Computed values

At the r2SCAN level, Ba4AcIr3O12 in C2/m shows a ΔEf of -2.16 eV per atom.

According to r2SCAN, FeNi6Cu in P4/mmm has a ΔEf of -0.04 eV per atom.

According to r2SCAN, Mg5Au2Sn2 in Cmce has a ΔEf of -0.32 eV per atom.

According to r2SCAN, La2RhIr4B4 in Fmmm has a ΔEf of -0.79 eV per atom.

At the r2SCAN level, LaPt4Sn in F-43m shows a ΔEf of -0.79 eV per atom.

According to r2SCAN+U, Cs2KV2F7 in I4/mmm has a ΔEf of -3.04 eV per atom.

At the r2SCAN level, Hf3TaSb in C2/m shows a ΔEf of -0.25 eV per atom.

According to r2SCAN+U, Ba2UO4 in Pbam has a ΔEf of -3.29 eV per atom.

At the r2SCAN level, Sc2ZrCu in P4/mmm shows a ΔEf of -0.10 eV per atom.

At the r2SCAN level, La2Ni3RuGa4 in P-4m2 shows a ΔEf of -0.56 eV per atom.

According to r2SCAN, Hf4AuAlC2 in P-6m2 has a ΔEf of -0.77 eV per atom.

According to r2SCAN, Zr2CoB6 in Pbam has a ΔEf of -0.76 eV per atom.